DFT results

With r²SCAN with HSE06 band edges, we obtain for Sc-site Eu in rhombohedral N3ScW (R3c, No. 161) (remark: further charges may be stable) a transition level above valence band (0/-1) of 1.82 eV and a transition level below conduction band (0/-1) of 0.62 eV. With r2SCAN, we obtain for the (100) surface plane of NiTaB<sub>2</sub> (Pnma) (half a layer of Ni termination above Ta) a tensile surface stress averaged over directions of 3.2 N/m. Calculations on Ta<sub>i</sub> in M-TaYO<sub>4</sub> (C2/c) with DD-RSH-CAM (remark: further charges may be stable) yield a transition level above valence band (+1/0) of 5.27 eV, a transition level below conduction band (+1/0) of 1.71 eV, a transition level above valence band (0/-1) of 5.52 eV and a transition level below conduction band (0/-1) of 1.46 eV. Calculations on Mn(SCN)2 (C2/m) with HSE06 yield a theoretical layer band gap of 3.75 eV.